{"compound": "ferroelectric orthorhombic HfO2", "system": "substitutional silicon impurity at the hafnium site (Si_Hf), lowest-energy configuration for each charge state", "method": "HSE06", "remark": "not checked against measurements", "relaxation volume in charge state +1 with the Fermi level at the valence band maximum [Å³]": -1.9, "relaxation volume at charge +1, Fermi level at the bottom of the conduction band [Å³]": -0.5}